First-principles data

crystal  case  functional  remark  areal density of contacts from the film's Zn to the electrode's Si [per nm²]  shortest length of contacts from the film's Zn to the electrode's Si [Å]  mean length of contacts from the film's Zn to the electrode's Si [Å]  areal density of contacts from the film's Mg to the electrode's Si [per nm²]  shortest length of contacts from the film's Mg to the electrode's Si [Å]  mean length of contacts from the film's Mg to the electrode's Si [Å]
wurtzite Zn0.67Mg0.33O(0001) film sandwiched between Si-terminated CoSi2(111) electrodes under short-circuit conditions  8 cation planes thick, ordered alloy with zigzag chains of the rarer cation, fluorite-type CoSi2 strained to fit the film, single domain, at the interface that the polarization points away from  r2SCAN+rVV10  not checked against measurements; an electrode reconstructed; an interface reacted  3.7  2.70  2.74  2.4  2.74  2.86